The band of the O-C stretch of CH3 bonded to O (the 2nd highest in wavenumber of 3 such; one mode per cell) at the reacting site before the step O-H* + O-Hf(OMe)3* → (O)2Hf(OMe)2* + MeOH (earlier: Hf(OMe)4 monomer binds at O-H and loses OMe as MeOH) on OH-terminated amorphous SiO₂ (4.1 OH nm⁻²) (1.5 nm² surface cell) was studied in GGA-PBEsol (remark: not checked against measurements; one small patch, and a learned potential made the glass; rough, from few k-points), where its IIR per cell (in-plane, x + y) equals 370 km/mol.

N on B's site next to interstitial H in h-BN (P63/mmc) (at the measured lattice, charge 0, spin 1/2, about Cs symmetry, nucleus: N with 1 N at 1.40 Å and 2 B at 1.44 to 1.48 Å, 1.4 Å from the atom with the most spin, mean of 2 alike) was studied in PBEsol on HSE06 geometries, where its ¹⁴N Fermi contact hyperfine constant equals -2.26 MHz, its nitrogen-14 anisotropic hyperfine parameter (A∥ − a)/2 equals 3.77 MHz, its CQ(¹⁴N) equals 3.44 MHz and its spin-up minus spin-down electron count in the atom's Voronoi cell equals 0.071 electrons.

Within RPBE, substitutional Ti on the Mo sublattice at the (211) twin boundary in C11b MoSi₂ (one segregated atom for every 0.85 nm² of boundary) (remark: not checked against measurements) is found to have a Δ(2γ_int) per solute atom in the Rice-Wang model, solute at its most stable site on either fracture surface (negative = embrittling) of -0.21 eV.

the reaction CH2CHCH2* → CH2CHCH* + H* on Ni-terminated δ-Ni2Si(100) (axes b < a < c) precovered with 5.7 SiCl per nm² (1.05 nm² cell) was studied in harmonic transition-state theory on RPBE//rev-vdW-DF2 (remark: the layer rearranges into a higher form than its reference, and a lower one may exist), where its log10(kf/s⁻¹) at 200 °C equals -0.8, its log10(kf/s⁻¹) at 300 °C equals 1.7, its log10(kf/s⁻¹) at 400 °C equals 3.4 and its common logarithm of the rate constant of the back reaction in s⁻¹ per site, at 300 °C and unit coverages equals 6.5.

the dissociation of adsorbed CH₄ into adsorbed CH₃ and adsorbed H on the Si-terminated (101̄2) surface of NbSi₂ precovered with 7.8 CH₃ per nm² (supercell area of 1.53 nm²) was studied in optB88-vdW//rev-vdW-DF2 (remark: the same calculation in rev-vdW-DF2 missed its lab check on clean surfaces' barriers; the surface itself rearranges; the layer rearranges into a higher form than its reference, and a lower one may exist; may include a further rebuilding of the surface), where its transition-state energy relative to the separately adsorbed products equals 0.85 eV.

Within HSE06 hybrid DFT, the oxygen–titanium complex (O_N–Ti_Al) in wurtzite AlN (P6₃mc) (charge +1, spin 1/2, about Cs symmetry, nucleus: Al with 4 N at 1.87 to 1.91 Å, 2.98 Å from the atom with the most spin, mean of 2 alike) is found to have a quadrupole coupling constant CQ(²⁷Al) of 4.16 MHz, an EFG asymmetry parameter η of 0.86 and a spin-up minus spin-down electron count in the atom's Voronoi cell of 0.002 electrons.

The Ir-C pair (Ir on Cu's site and interstitial C) in Cu (Fm-3m) (108-site supercell) was studied in RPBE on rescaled r²SCAN geometries (remark: not checked against measurements), where its binding energy (most stable structure identified, positive for attraction and negative for repulsion) equals 0.562 eV.

V_O near the interface of orthorhombic HfO₂ with its (100) face on amorphous SiO₂ (5.9 Å from interface 2 in a-SiO₂, coordinated by 2 Si) was studied in HSE06 hybrid DFT (remark: one site in one model; this method missed its lab check; includes rebonding), where its ΔQ = (Σ mi ΔR_i²)^½ between charge states +2 and 0 equals 14.0 amu^½ Å.

The etch step (*Si)SiCl3 + *Ge-Cl → *Si-*Ge + SiCl4(g), where the two that stay were already bonded before the step (SiCl4 leaving, with a neighbour's Cl; once the site has reacted with 2 Cl2) on Si₀.₅Ge₀.₅(100)-2×1 with one Cl saturating the dangling bond of each dimer atom (starting coordination of the Si site: 3 Cl at 2.05, 2.05, 2.06 Å + 1 Si at 2.46 Å, scissile bond 2.46 Å, A_cell = 1.22 nm²) was studied in r²SCAN+rVV10 (remark: includes the strain of a crowded layer; its k-points omit Γ, so the gap may be too wide; one random arrangement of the alloy), where its calculated energy gap Eg of the thin slab with its surface states prior to the reaction equals 1.63 eV.

Within rev-vdW-DF2, the band of the Ge-O stretch of OH bonded to Ge (2 modes per cell) at the reacting site after the step O-H* + HfCl4 → O-HfCl3* + HCl on Ge(100)-(2×1) surface made up of H–Ge–Ge–OH dimers with all OH groups on one side of the row (1.3 nm² surface cell) (remark: the product may have lower forms) is found to have an intensity-weighted mean harmonic frequency of 616 cm^-1.

Within r²SCAN+rVV10, an unsupported 6-cation-layer slab model of the brookite TiO₂ (001) surface (orientation given for a 9.2 × 5.4 × 5.1 Å bulk cell, top and bottom each with 1 × (O exchanged for 2 Cl) per 50 Å²) (remark: not checked against measurements) is found to have a cation interlayer distance d_1,2, counted from the surface and averaged over the two sides of the slab of 2.612 angstrom, a cation interlayer distance d_2,3, counted from the surface and averaged over the two sides of the slab of 2.579 angstrom and a cation interlayer distance d_3,4, counted from the surface and averaged over the two sides of the slab of 2.563 angstrom.

An O atom (bonded to C and Si) of intact adsorbed Si(OEt)4 on bare m-HfO₂(1̄11) surface (areal coverage of 0.76 per square nanometer) was studied in r²SCAN ΔSCF on r²SCAN+rVV10 geometries (remark: its lab check passed, but had no case like this), where its O 1s binding energy (referenced to the vacuum level of the adsorbate-free surface, calibrated to one measured line) equals 537.35 eV, its ΔBE(O 1s) vs. the substrate peak equals 1.86 eV, its O 1s BE shift from the substrate line (initial-state part only) equals 0.41 eV and its O 1s XPS shift due to final-state effects, measured from the substrate's own peak equals 1.45 eV.

Within r2SCAN meta-GGA, the gold–hydrogen complex (Au_Si–Hᵢ) in Si-I (global-minimum configuration found for each charge state) (remark: the spin is unsure) is found to have a trap level Et − Ev (+/0) of 0.08 eV, a pressure coefficient of ε(+1/0) − EV of -1 meV/GPa and a d(EC − ET)/dp, +1/0 level of -16 meV/GPa.

Within HSE06 hybrid DFT, a silicon substitutional on yttrium (Si_Y) in cubic Y₂O₃ (Ia3̄) (charge +2, spin 1/2, on the Y site with 6 O at a mean 2.28 Å, about C1 symmetry, nucleus: O with 3 Y at 2.23 to 2.34 Å, with the most spin) is found to have a smallest-magnitude principal value of the ¹⁷O hyperfine tensor of 78.5 MHz, an intermediate-magnitude principal value of the ¹⁷O hyperfine tensor of 80.0 MHz, an oxygen-17 hyperfine interaction tensor eigenvalue farthest from zero of -289 MHz and a core-polarization contribution to the ¹⁷O isotropic hyperfine coupling constant of 105 MHz.

Within ωB97M-V//r²SCAN+rVV10, WF₆ on chlorine-treated α-Al₂O₃(0001) with 5.1/nm² terminal Cl and 5.1/nm² bridging OH (coverage 0.73 per nm², reacted: WF6Cl (with Cl from the surface, on Al)) (remark: not checked against measurements; other products may be lower) is found to have a reactive adsorption energy from the gas (negative if exothermic) of -0.45 eV.

Within PBEsol ΔSCF on r²SCAN+rVV10 geometries, an N atom (in C6H17HfN2O; bonded to 2 C and Hf, and to Ga of the surface) of the adsorbed product of the step O-Hf(NEtMe)3* + H2O → O-Hf(NEtMe)2(OH)* + HNEtMe (earlier: Hf(NEtMe)4 binds at O-H and loses NEtMe as HNEtMe) on amorphous InGaZnO4 with 6.9 OH per nm² (coverage 0.86 per nm²) (remark: its lab check passed, but had no case like this; one small patch, and a learned potential made the glass; the surface is metastable, as it has a lower form; the product may have lower forms) is found to have a N 1s binding energy (referenced to the vacuum level of the adsorbate-free surface, calibrated to one measured line) of 403.07 eV.

An In atom (bonded to 5 O at 2.08 to 2.27 Å) in In-Ga-Zn oxide (amorphous, 1:1:4 metal atomic ratio) (quenched, defect-free, sample ID 6) was studied in r²SCAN with semicore states (remark: such values missed their lab check, which had only other elements; a learned potential made the glass), where its quadrupole coupling constant C_Q of ¹¹⁵In equals -195 MHz.

Within RPBE on r²SCAN geometries, vacancy-mediated migration of manganese in orthorhombic IrSi (Pnma) (Ir sublattice, paired with V_Ir, lattice parameters b < a < c) (remark: not checked against measurements) is found to have a solute–vacancy binding energy (positive = attractive) of 0.01 eV.

Random substitution of copper by aluminum in trigonal Al₃Cu₂ (P3̄m1) (Cu-site fraction 15%, overall site fraction 6.0/100, no phonons, direction-averaged) was studied in r²SCAN + Kubo-Greenwood on PBEsol geometries (remark: a cell changed shape, which a film might not allow; it may no longer have this structure), where its residual resistivity ρ0 equals 32.2 uOhm cm and its residual resistivity per unit defect concentration equals 5.4 μΩ cm per % of sites.

Within r²SCAN with HSE06 band edges, a calcium substitutional on indium (Ca_In) in cubic Al₃InAs₄ (P4̄3m) (atomically ordered alloy, each species in equilibrium with its pure elemental phase) (remark: not checked against measurements) is found to have an energy of defect formation with the Fermi level at the gap centre of -0.19 eV and an energetically most favorable charge state, Fermi level halfway between VBM and CBM of -1 e.

Within PBEsol on HSE06 geometries, an yttrium substitutional on germanium (Y_Ge) in argutite (GeO₂) (charge 0, spin 1/2, about Cs symmetry, nucleus: Ge with 6 O at 1.88 to 1.91 Å, 4.28 Å from the atom with the most spin, mean of 2 alike) (remark: the isotropic part lacks core polarization) is found to have a ⁷³Ge isotropic HF parameter a of 1.46 MHz and an anisotropic ⁷³Ge hyperfine coupling constant b (A∥ = a + 2b) of -0.03 MHz.

Within r²SCAN+rVV10, an unsupported (101) thin film of I41/amd anatase TiO₂ with a thickness of 6 metal-atom layers (2×1, bare, 1 Ce for Ti per cell (39 Å²), dopants in the middle layers of the film) (remark: not checked against measurements; the k-mesh can miss a band edge) is found to have an ionisation potential referenced to the higher of the two faces' vacuum levels of 7.69 eV, an ionisation energy on the lower-vacuum-level side of 7.65 eV, an electron affinity (E_vac − EC), higher-E_vac face of 5.05 eV, an electron affinity relative to the lower of the film's two vacuum levels of 5.01 eV and a calculated energy gap (counting any surface states) of 2.64 eV.

Within HSE06 on r²SCAN+rVV10 geometries, polar o-Hf₀.₅Zr₀.₅O₂ co-doped on the cation sublattice with La (6.25%) and Ta (6.25%) ((001)-oriented film at +2% epitaxial strain, biaxial, one Hf₁₄Zr₁₄La₂Ta₂O₆₄ special quasirandom structure, uniform switching through the Pbcm phase, oxygen ions passing through the cation planes) (remark: not checked against measurements) is found to have a ferroelectric switching barrier of 191.5 meV per formula unit.

Mg/Nb-substituted BaZrO₃ in the perovskite structure (1 Zr-site Mg and 2 Zr-site Nb per 8 f.u.) (most favorable arrangement found, cell and ions relaxed, space group P4/m, referred to pseudo-cubic axes a ≤ b ≤ c) was studied in DFT-LDA (remark: not checked against measurements), where its length of lattice vector a equals 4.105 angstrom, its b equals 4.105 angstrom, its c lattice parameter equals 4.112 angstrom, its formula-unit volume equals 69.28 Å^3 and its mean angle subtended at a shared anion by adjacent octahedral cations equals 174.2 °.

Sb-doped Ru(101̄1) (one substitutional Sb in the topmost layer) was studied in rev-vdW-DF2 (remark: this method missed its lab check on pure metals), where its substitution energy E_sub with SbH₃ gas minus 3/2 H₂ as the Sb reservoir and solid Ru as the Ru reservoir equals -3.51 eV and its segregation energy ΔE_seg referenced to a like site 4.4 Å beneath the surface (negative values favour this site) equals -3.01 eV.

An ordered monolayer of the alcohol C12H26O (R-OH → RO* + H*, R = dodecyl, H* on a surface anion) on pristine (101̄0) surface of wurtzite ZnO was studied in BEEF-vdW on rev-vdW-DF2 geometries (remark: not checked against measurements; a small difference, which magnifies errors; at one density or more, protons moved, so the layer isn't quite the equation's product), where its differential reaction energy per molecule from 2.98 to 3.98 molecules/nm² (negative = favorable) equals -2.2 eV and its differential reaction energy per molecule from 3.98 to 4.47 molecules/nm² (negative = favorable) equals -1.4 eV.

Within r²SCAN-D4//ωB97X-D3(BJ), the reactant adduct in the vapor-phase protolysis step BBr₂OCH₃ + CH₃OH → BBr(OCH₃)₂ + HBr (2S+1 = 1) (remark: not checked against measurements) is found to have a ΔH_298 with respect to the isolated reactants of -31.2 kJ mol⁻¹.

Within r²SCAN+rVV10, the reaction Sn-O + HBr → Sn-Br + H-O of one molecule with one Sn-O bond in amorphous-phase SnO₂ (single representative site, r(Sn–O) = 2.05 Å, 6 O on the target Sn, 3 Sn on the leaving O, angles to the bond 102°/130°, before the molecule is introduced) (remark: a learned potential made the glass) is found to have a net Bader charge of the tin atom under attack of 2.55 e and a net Bader charge on the departing O of -1.29 e.

Within HSE06 hybrid DFT, magnesium substituting for gallium together with added hydrogen near the amorphous HfO₂/amorphous InGa₃Zn₂O₈ interface (2.9 Å into the a-InGa₃Zn₂O₈ from interface 1) (remark: one site in one model; a metastable level; involves a charge at which the stack's own anions bond to each other; its depth differs with its charge; this method missed its lab check) is found to have a (+2/+1) charge transition level above the VBM of amorphous InGa₃Zn₂O₈ of 1.38 eV.

Within HSE06 hybrid DFT, H_i in the interfacial region of SiO₂ on Ge(001) (on the a-SiO₂ side, 2.4 Å from interface 2, bonds: 1 O at charge +1, 1 H at charge -1) (remark: one site in one model; one charge is only metastable; the defect moves or rebonds away from this site; its depth differs with its charge; this method missed its lab check) is found to have a trap energy ET − EV for the +1/0 transition, referenced to the Ge valence band of 0.93 eV, a separation of the Ge conduction-band bottom from the +1/0 charge-state transition level, E_CBM − ε of -0.26 eV, a (+1/0) charge transition level above the VBM of amorphous SiO₂ of 4.62 eV and a separation between the amorphous SiO₂ conduction-band edge and the +1/0 trap level, EC − Et of 2.85 eV.

The oxygen–silicon complex (O_As–Si_Ga) in zinc-blende GaAs (defect charge +1, electron spin 1/2, point symmetry ~C1) was studied in DD-PBE0 on HSE06 geometries (remark: this charge is never the stable one), where its total net spin on arsenic atoms equals 0.31 electrons, its total net spin on gallium atoms equals 0.61 electrons, its total net spin on oxygen atoms equals 0.07 electrons and its total net spin on silicon atoms equals 0.01 electrons.

Within RPBE on r²SCAN geometries, Y migration by the vacancy mechanism in OsAl (Pm-3m) (on Os's site, paired with a vacancy of Os, rich limits set by the pure elements or spontaneous vacancies, ignoring other compounds) (remark: the same calculation in r2SCAN missed its lab check; an upper bound; diffusion in real samples may be far faster) is found to have a diffusion activation energy at the equilibrium vacancy concentration under Os-rich conditions of 3.69 eV and a diffusion activation energy at the equilibrium vacancy concentration under Al-rich conditions of 2.96 eV.